Calculations on gaseous RhH3 (name: rhodium trihydride) with ωB97M-V//ωB97X-D3(BJ) yield a rhodium 4d content of the orbital vacated by vertical electron removal of 100 % and a root-mean-square (RMS) radius of the orbital from which the electron is removed in vertical ionization of 1.0 Å.
Calculations on gaseous RhCp(NCMe) (name: (acetonitrile)(cyclopentadienyl)rhodium) with ωB97M-V//ωB97X-D3(BJ) yield a rhodium 4d content of the orbital vacated by vertical electron removal of 45 %, a carbon 2p content of the orbital vacated by vertical electron removal of 37 %, a rhodium 5s content of the orbital vacated by vertical electron removal of 12 % and a root-mean-square (RMS) radius of the orbital from which the electron is removed in vertical ionization of 1.9 Å.